{"compound": "alpha-Al2O3", "space_group": "R-3c", "system": "Hf on Al's site next to Hf on Al's site, charge +1, spin 1/2, about D3 symmetry, nucleus: Al with 6 O at 1.83 to 2.00 Å, 3.51 Å from the atom with the most spin, mean of 6 alike", "method": "r2SCAN on HSE06 geometries", "remark": "the isotropic part lacks core polarization", "isotropic hyperfine parameter a for ²⁷Al [MHz]": 2.05, "axial part b of the aluminum-27 hyperfine interaction (A∥ = A_iso + 2b) [MHz]": 0.37}
{"compound": "AlN", "system": "Ca–Ga complex (Ca_Al–Ga_Al), charge 0, spin 1/2, about C1 symmetry, nucleus: Al with 4 N at 1.86 to 1.93 Å, 1.93 Å from the atom with the most spin", "method": "r2SCAN on HSE06 geometries", "remark": "the isotropic part lacks core polarization", "isotropic hyperfine parameter a for ²⁷Al [MHz]": -21.5, "axial part b of the aluminum-27 hyperfine interaction (A∥ = A_iso + 2b) [MHz]": 0.69}